HSE06@PBE run on trigonal CdZnTe₂ (space group P3m1), under biaxial strain of -1% in the (0001) plane finished: computed lowest direct band-gap energy E_dir = 1.464 eV